Computed values

An O atom (bonded to 2 In and 1 Zn; 3.89 Å from the defect) at an O vacancy holding two H (charge +2; as one H on metal and a hydroxyl; the missing O was bonded to 2 Ga and 1 Zn; nearest metals Ga at 1.8 Å, Zn at 2.0 Å, Ga at 2.7 Å, Zn at 3.1 Å and Zn at 3.6 Å) in low-density amorphous structure of InGaZnO$_{4}$ at 5.24 grams per cubic centimetre was studied in r2SCAN meta-GGA (remark: not checked against measurements; a learned potential made the glass; without the cell's charged background, about 0.2 eV higher per unit of positive charge; with the core hole its sign may differ), where its initial-state chemical shift of the O 1s binding energy from its mean in the defect-free film equals -0.73 eV and its O 1s binding energy shift in the initial-state approximation, relative to the same atom without the defect equals 0.31 eV.
Within r2SCAN meta-GGA, an O atom (bonded to 1 Ga and 2 Zn; 2.73 Å from the defect) at an O vacancy holding two H (charge +2; as one H on metal and a hydroxyl; the missing O was bonded to 4 Zn; nearest metals Zn at 2.0 Å, Zn at 2.3 Å, Zn at 2.3 Å, Zn at 2.3 Å and Zn at 3.5 Å) in amorphous InGaZnO_x (In/Ga/Zn molar ratio 1/1/4) (remark: not checked against measurements; a learned potential made the glass; without the cell's charged background, about 0.2 eV higher per unit of positive charge; with the core hole its sign may differ) is found to have an initial-state chemical shift of the O 1s binding energy from its mean in the defect-free film of -0.16 eV and an O 1s binding energy shift in the initial-state approximation, relative to the same atom without the defect of -0.01 eV.
Within r2SCAN meta-GGA, an O atom (bonded to 1 In and 2 Ga; 3.92 Å from the defect) at interstitial H (charge -1; as a hydroxyl; nearest metals Ga at 2.3 Å, In at 2.5 Å, In at 2.8 Å, In at 3.1 Å and In at 3.4 Å) in a-In-Ga-O (cation ratio In:Ga = 1:1) (remark: not checked against measurements; a learned potential made the glass; metals trap two of the electrons, and in HSE06 such forms are almost never as stable as charge +1; includes a lasting rearrangement of the glass; without the cell's charged background, about 0.2 eV higher per unit of positive charge; with the core hole its sign may differ) is found to have an initial-state chemical shift of the O 1s binding energy from its mean in the defect-free film of 0.53 eV and an O 1s binding energy shift in the initial-state approximation, relative to the same atom without the defect of 0.13 eV.
Within r2SCAN meta-GGA, an O atom (bonded to 4 In; 3.51 Å from the defect) at interstitial H (charge -1; as a hydroxyl; nearest metals In at 2.5 Å, Zn at 2.7 Å, In at 2.7 Å, In at 2.8 Å and In at 3.1 Å) in amorphous InGaZnO_x (In/Ga/Zn molar ratio 3/1/1) (remark: not checked against measurements; a learned potential made the glass; it may ionize in a larger cell; metals trap two of the electrons, and in HSE06 such forms are almost never as stable as charge +1; includes a lasting rearrangement of the glass; without the cell's charged background, about 0.2 eV higher per unit of positive charge; with the core hole its sign may differ) is found to have an initial-state chemical shift of the O 1s binding energy from its mean in the defect-free film of 0.31 eV and an O 1s binding energy shift in the initial-state approximation, relative to the same atom without the defect of -0.19 eV.
An O atom (bonded to 3 In and 1 Ga; 3.02 Å from the defect) at interstitial H (charge -1; as a hydroxyl; nearest metals Zn at 2.5 Å, In at 2.5 Å, In at 2.5 Å, In at 2.7 Å and Zn at 2.9 Å) in amorphous InGaZnO_x (In/Ga/Zn molar ratio 4/2/3) was studied in r2SCAN meta-GGA (remark: not checked against measurements; a learned potential made the glass; it may ionize in a larger cell; metals trap two of the electrons, and in HSE06 such forms are almost never as stable as charge +1; without the cell's charged background, about 0.2 eV higher per unit of positive charge; with the core hole its sign may differ), where its initial-state chemical shift of the O 1s binding energy from its mean in the defect-free film equals 0.09 eV and its O 1s binding energy shift in the initial-state approximation, relative to the same atom without the defect equals -0.22 eV.
Within r2SCAN meta-GGA, an O atom (bonded to 2 In and 1 Ga; 3.70 Å from the defect) at an O vacancy holding one H (charge -1; as H on metal; the missing O was bonded to 4 In; nearest metals In at 1.8 Å, In at 2.0 Å, In at 2.6 Å, In at 2.8 Å and In at 3.4 Å) in amorphous InGaZnO_x (In/Ga/Zn molar ratio 4/1/1) (remark: not checked against measurements; a learned potential made the glass; it may ionize in a larger cell; metals trap two of the electrons, and in HSE06 such forms are almost never as stable as charge +1; without the cell's charged background, about 0.2 eV higher per unit of positive charge; with the core hole its sign may differ) is found to have an initial-state chemical shift of the O 1s binding energy from its mean in the defect-free film of 0.04 eV and an O 1s binding energy shift in the initial-state approximation, relative to the same atom without the defect of -0.38 eV.
Within r2SCAN meta-GGA, an O atom (bonded to 2 In and 1 Ga; 3.53 Å from the defect) at an O vacancy holding two H (charge +2; as one H on metal and a hydroxyl; the missing O was bonded to 2 Ga and 1 Zn; nearest metals Ga at 1.8 Å, Ga at 1.9 Å, Zn at 2.1 Å, Ga at 2.5 Å and Ga at 3.7 Å) in amorphous InGaZnO_x (In/Ga/Zn molar ratio 2/1/1) (remark: not checked against measurements; a learned potential made the glass; without the cell's charged background, about 0.2 eV higher per unit of positive charge; with the core hole its sign may differ) is found to have an initial-state chemical shift of the O 1s binding energy from its mean in the defect-free film of -0.20 eV and an O 1s binding energy shift in the initial-state approximation, relative to the same atom without the defect of -0.21 eV.
Within r2SCAN meta-GGA, an O atom (bonded to 2 In, 1 Ga and 1 Zn; 3.65 Å from the defect) at an O vacancy (charge 0; the missing O was bonded to 2 In, 1 Ga and 1 Zn; nearest metals In at 1.6 Å, In at 2.0 Å, Zn at 2.5 Å, Ga at 2.8 Å and Zn at 3.6 Å) in amorphous In-Ga-Zn oxide (In:Ga:Zn = 5:1:3) (remark: not checked against measurements; a learned potential made the glass; with the core hole its sign may differ) is found to have an initial-state chemical shift of the O 1s binding energy from its mean in the defect-free film of 0.21 eV and an O 1s binding energy shift in the initial-state approximation, relative to the same atom without the defect of -0.20 eV.
Within r2SCAN meta-GGA, an O atom (bonded to 1 In and 2 Ga; 3.25 Å from the defect) at an O vacancy (charge +2; the missing O was bonded to 2 In and 1 Ga; nearest metals Ga at 2.0 Å, Ga at 2.4 Å, In at 2.4 Å, In at 3.0 Å and Ga at 3.0 Å) in amorphous InGaZnO_x (In/Ga/Zn molar ratio 1/3/2) (remark: not checked against measurements; a learned potential made the glass; includes a lasting rearrangement of the glass; without the cell's charged background, about 0.2 eV higher per unit of positive charge; with the core hole its sign may differ) is found to have an initial-state chemical shift of the O 1s binding energy from its mean in the defect-free film of 0.35 eV and an O 1s binding energy shift in the initial-state approximation, relative to the same atom without the defect of -0.03 eV.
An O atom (bonded to 1 In and 3 Zn; 2.87 Å from the defect) at interstitial H (charge +1; as a hydroxyl; nearest metals Zn at 2.4 Å, Zn at 2.4 Å, Zn at 2.4 Å, In at 2.5 Å and In at 2.7 Å) in amorphous In-Zn oxide (In:Zn = 1:3) was studied in r2SCAN meta-GGA (remark: not checked against measurements; a learned potential made the glass; without the cell's charged background, about 0.2 eV higher per unit of positive charge; with the core hole its sign may differ), where its initial-state chemical shift of the O 1s binding energy from its mean in the defect-free film equals 0.26 eV and its O 1s binding energy shift in the initial-state approximation, relative to the same atom without the defect equals 0.05 eV.
Within r2SCAN meta-GGA, an O atom (bonded to 3 Ga; 3.07 Å from the defect) at interstitial H (charge +1; as a hydroxyl; nearest metals Ga at 2.5 Å, Ga at 2.6 Å, Ga at 2.6 Å, Ga at 3.2 Å and Ga at 3.3 Å) in amorphous Ga$_{2}$O$_{3}$ (remark: not checked against measurements; a learned potential made the glass; without the cell's charged background, about 0.2 eV higher per unit of positive charge; with the core hole its sign may differ) is found to have an initial-state chemical shift of the O 1s binding energy from its mean in the defect-free film of -0.06 eV and an O 1s binding energy shift in the initial-state approximation, relative to the same atom without the defect of 0.08 eV.
An O atom (bonded to 2 Ga and 1 Zn; 3.95 Å from the defect) at interstitial H (charge -1; as H on metal; nearest metals Ga at 1.6 Å, Zn at 1.7 Å, Ga at 2.5 Å, Ga at 3.0 Å and In at 3.0 Å) in amorphous In-Ga-Zn oxide (In:Ga:Zn = 2:3:1) was studied in r2SCAN meta-GGA (remark: not checked against measurements; a learned potential made the glass; usually not the lowest form at this charge; includes a lasting rearrangement of the glass; without the cell's charged background, about 0.2 eV higher per unit of positive charge; with the core hole its sign may differ), where its initial-state chemical shift of the O 1s binding energy from its mean in the defect-free film equals -0.23 eV and its O 1s binding energy shift in the initial-state approximation, relative to the same atom without the defect equals -0.10 eV.
Within r2SCAN meta-GGA, an O atom (bonded to 3 Ga; 2.83 Å from the defect) at an O vacancy holding one H (charge -1; as H on metal; the missing O was bonded to 1 In and 2 Ga; nearest metals Ga at 1.9 Å, In at 2.0 Å, Ga at 2.4 Å, Ga at 3.4 Å and Ga at 3.6 Å) in a-In-Ga-O (cation ratio In:Ga = 1:5) (remark: not checked against measurements; a learned potential made the glass; metals trap two of the electrons, and in HSE06 such forms are almost never as stable as charge +1; without the cell's charged background, about 0.2 eV higher per unit of positive charge; with the core hole its sign may differ) is found to have an initial-state chemical shift of the O 1s binding energy from its mean in the defect-free film of 0.33 eV and an O 1s binding energy shift in the initial-state approximation, relative to the same atom without the defect of -0.09 eV.
Within r2SCAN meta-GGA, an O atom (bonded to 3 In; 3.00 Å from the defect) (the higher in shift of 2 such) at interstitial H (charge -1; as H on metal; nearest metals In at 1.8 Å, Ga at 2.7 Å, In at 2.9 Å, Ga at 3.3 Å and Ga at 3.7 Å) in amorphous InGaZnO_x (In/Ga/Zn molar ratio 2/2/1) (remark: not checked against measurements; a learned potential made the glass; usually not the lowest form at this charge; includes a lasting rearrangement of the glass; without the cell's charged background, about 0.2 eV higher per unit of positive charge; with the core hole its sign may differ) is found to have an initial-state chemical shift of the O 1s binding energy from its mean in the defect-free film of -0.32 eV and an O 1s binding energy shift in the initial-state approximation, relative to the same atom without the defect of -0.10 eV.
An O atom (bonded to 2 In and 2 Zn; 3.08 Å from the defect) at interstitial H (charge +1; as a hydroxyl; nearest metals Zn at 2.4 Å, Zn at 2.6 Å, In at 2.6 Å, In at 2.8 Å and In at 3.0 Å) in amorphous In-Zn oxide (In:Zn = 1:1) was studied in r2SCAN meta-GGA (remark: not checked against measurements; a learned potential made the glass; without the cell's charged background, about 0.2 eV higher per unit of positive charge; with the core hole its sign may differ), where its initial-state chemical shift of the O 1s binding energy from its mean in the defect-free film equals 0.30 eV and its O 1s binding energy shift in the initial-state approximation, relative to the same atom without the defect equals 0.05 eV.
An O atom (bonded to 3 Ga and 1 Zn; to 3 Ga without the defect; 2.45 Å from the defect) at interstitial H (charge -1; as H on metal; nearest metals Ga at 1.7 Å, Ga at 1.8 Å, Ga at 3.2 Å, Ga at 3.3 Å and Ga at 3.6 Å) in a-Ga-Zn-O (cation ratio Ga:Zn = 2:1) was studied in r2SCAN meta-GGA (remark: not checked against measurements; a learned potential made the glass; usually not the lowest form at this charge; includes a lasting rearrangement of the glass; without the cell's charged background, about 0.2 eV higher per unit of positive charge; with the core hole its sign may differ), where its initial-state chemical shift of the O 1s binding energy from its mean in the defect-free film equals -0.29 eV and its O 1s binding energy shift in the initial-state approximation, relative to the same atom without the defect equals -0.57 eV.